{"formula": "Al6P2SbAs3", "sg": "Cm, No. 8", "xc": "r²SCAN", "formation energy [eV per atom]": -0.57}
{"formula": "Fe2P-type Pt2Ge", "xc": "r²SCAN", "formation energy [eV per atom]": -0.36}
{"formula": "InCuGe2O6", "sg": "R3, No. 146", "xc": "r²SCAN", "formation energy [eV per atom]": -1.60}
{"formula": "TiCoPtAl", "sg": "Pmmm", "xc": "PBEsol", "remark": "doubtful: it includes the strain energy of another functional's geometry", "formation energy [eV per atom]": -0.68}
{"formula": "tantalum diselenide", "sg": "C2/m, No. 12", "case": "two-dimensional (2D) nanosheet, number of layers: 1", "xc": "PBE+D3(BJ)", "formation energy [eV per atom]": -0.67}
{"formula": "ordered Mg0.5Zn0.5Se", "sg": "P3m1, No. 156", "xc": "PBE+D3(BJ)", "remark": "doubtful: it includes the strain energy of another functional's geometry", "formation energy [eV per atom]": -0.92}
{"formula": "Sn3CSi20", "sg": "P3m1, No. 156", "xc": "PBE", "formation energy [eV per atom]": 0.14}
{"formula": "TaHfBa2O6", "sg": "P4/mmm, No. 123", "xc": "MACE-MPA-0 (machine-learned potential)", "formation energy [eV per atom]": -3.25}
{"formula": "AlGa2As2Sb", "sg": "Cm, No. 8", "xc": "LDA", "remark": "doubtful: it includes the strain energy of another functional's geometry", "formation energy [eV per atom]": -0.28}
{"formula": "AlGa2AsSb2", "sg": "Imm2, No. 44", "xc": "LAK", "remark": "doubtful: it includes the strain energy of another functional's geometry", "formation energy [eV per atom]": -0.31}
{"formula": "silicon carbide", "sg": "P63/mmc, No. 194", "xc": "PBEsol", "formation energy [eV per atom]": 0.46, "experimental value": "SiC (phase not stated): formation enthalpy = -15 kcal/mol (298 K)"}
{"formula": "PtNiSi2", "sg": "Pmc21", "xc": "PBEsol", "formation energy [eV per atom]": -0.66}
{"formula": "Ni3Mg4", "sg": "C2/m, No. 12", "xc": "PET-OMat-S (machine-learned potential)", "formation energy [eV per atom]": -0.06}
{"formula": "GaAl2InAs3Sb", "sg": "Cm, No. 8", "xc": "PBEsol", "formation energy [eV per atom]": -0.24}
{"formula": "Au2NaK5O2", "sg": "I4/mmm, No. 139", "xc": "MACE-MPA-0 (machine-learned potential)", "formation energy [eV per atom]": -0.82}
{"formula": "GeSi5", "sg": "Imm2, No. 44", "xc": "PET-MAD-S 1.6 (machine-learned potential)", "formation energy [eV per atom]": 0.00}